Computed values

When the reaction Ru(C2H5)Cp(CO)2(g) + 16 N2O(g) → Ru(s) + 9 CO2(g) + 5 H2(g) + 16 N2(g) is calculated with ωB97M-V with measured sublimation enthalpies (remark: this method missed its lab check), the reaction enthalpy at 298 K is -48.87 eV.